Calculated properties

Formula  Symmetry  System  Functional  Result
ordered Ga0.25Al0.75N  #8  -  r2SCAN  u_rms(Ga) along a at 298 K 0.056 angstrom; square root of the b-axis mean-square displacement of Ga at 298 K 0.055 angstrom; root mean square atomic displacement (Ga, ∥ c, 298 K) 0.055 angstrom; u_rms(Al) along a at 298 K 0.057 angstrom; square root of the b-axis mean-square displacement of Al at 298 K 0.055 angstrom; root mean square atomic displacement (Al, ∥ c, 298 K) 0.055 angstrom
cubic boron arsenide  #216  -  r2SCAN  rms displacement of B along one axis at 0 K 5.3 pm; rms displacement of B along one axis at 300 K 6.5 pm; rms displacement of As along one axis at 0 K 3.3 pm; rms displacement of As along one axis at 300 K 5.4 pm
CaHfO3 (calcium hafnate)  #148  evaluated at temperature T = 300 K  r2SCAN  κL along a in a single 100 nm grain 6.1 W/mK; lattice contribution to the thermal conductivity along b within one grain of size 100 nm 6.1 W/mK; intragranular κ_lat along the c axis (grain size 100 nm) 4.2 W/mK
CaIrO3  Cmcm  -  r2SCAN  elastic compliance S11 at 0 K 2.75 1/TPa; elastic compliance S22 at 0 K 5.75 1/TPa; elastic compliance S33 at 0 K 3.49 1/TPa; elastic compliance S12 at 0 K -1.05 1/TPa; elastic compliance S13 at 0 K -0.19 1/TPa; elastic compliance S23 at 0 K -1.84 1/TPa